Q: What does RPBE on r2SCAN+rVV10 geometries give for a zero-bias junction of FE Hf<sub>0.5</sub>Zr<sub>0.5</sub>O<sub>2</sub>(001) (Pca2_1) with Ti-terminated TiN(111) on both sides (8 cation planes thick, ordered alloy, rock-salt TiN strained to fit the film, single domain, polarization counted from cubic fluorite, with Ga in place of all the outermost cations and 1/2 O removed for each outermost cation at its top interface) (remark: not checked against measurements; an interface reacted)?
A: The Δ[(φ<sub>n</sub>,top + φ<sub>n</sub>,bottom)/2] between polarization states (up − down) is 0.03 eV and the excess energy of the P↑ state over the P↓ state is -0.81 J/m².